Simulation summary

## N vacancy near the interface of SiO2 deposited on the polar faces of Al0.25Ga0.75N, 5.8 Å into the Al0.25Ga0.75N from interface 2, the N face, (000-1), of Al0.25Ga0.75N against SiO2, at a site bonded to 2 Al + 2 Ga
HSE06 hybrid DFT results
remark: one site in one model; includes a wider rearrangement of the stack; not converged with the cell's size; an unsure charge correction; this method missed its lab check
Fermi level position above the Al0.25Ga0.75N VBM where the stable charge state changes between +3 and +1: 0.81 eV
trap depth below the Al0.25Ga0.75N conduction band edge, +3/+1 transition: 2.91 eV
+3/+1 trap level above the valence band edge of amorphous SiO2: 1.77 eV
(+3/+1) charge transition level below the CBM of amorphous SiO2: 5.70 eV

## N vacancy plus H close to the interface between Si3N4 and a polar face of Al0.25Ga0.75N, 1.2 Å into the amorphous Si3N4 from interface 1, the metal face, (0001), of Al0.25Ga0.75N against Si3N4
HISS results
remark: one site in one model; a metastable level in HSE06; the same calculation in HSE06 missed its lab check
Fermi level position above the Al0.25Ga0.75N VBM where the stable charge state changes between +1 and 0: 2.54 eV